DFT results

compound & system & method & remark & result \\
\hline
H-passivated Si(100)-2×1 (one H on every dimer atom) after H-to-F exchange at an areal density of 6.8 nm⁻² & recoil ejection of F from the surface, one trajectory with 6.914 eV imparted along the outward normal to the topmost atom, F, held to the surface by 1 F-Si bond, 1.18 nm² surface cell at 0 K & r²SCAN molecular dynamics & - & force pulling the F back (at 6.73 fs) 4.15 eV/Å; force pulling the F back (at 14.88 fs) 3.20 eV/Å; force pulling the F back (at 25.39 fs) 1.98 eV/Å; force pulling the F back (at 36.53 fs) 1.17 eV/Å; force pulling the F back (at 53.04 fs) 0.51 eV/Å; force pulling the F back (at 72.19 fs) 0.42 eV/Å \\
initially clean W(110) surface with F at a coverage of 4.7 × 10¹⁴ cm⁻² & recoil ejection of F from the surface, 0.85 nm² slab at 0 K, outermost F with 2 bonds to substrate W, launched at 5.708 eV along the outward normal, single run & r²SCAN molecular dynamics & may be off, as the trajectory didn't conserve energy well & force pulling the F back (at 7.31 fs) 2.93 eV/Å; force pulling the F back (at 15.82 fs) 2.63 eV/Å; force pulling the F back (at 24.42 fs) 1.84 eV/Å; force pulling the F back (at 37.1 fs) 1.09 eV/Å; force pulling the F back (at 52.54 fs) 0.60 eV/Å; force pulling the F back (at 67.38 fs) 0.36 eV/Å \\